First-principles data

At the r2SCAN level, the (110) facet of L10 CdPd shows a surface energy of 1.17 J/m2. According to r2SCAN, Pb3Y4O12 (P-1) has a volume of 14.0 Å³/atom. According to r2SCAN, the (021) facet of K3VO5 (Cm) has a surface energy of 0.40 J/m2. At the HSE06 level, Zn4PtO6 (Immm) shows a volume of 10.8 Å³/atom.